Task: estimate the r²SCAN result for SnSi3 (P21/m).
Answer: lowest zone-center optical phonon frequency (negative if imaginary) 27.36 cm-1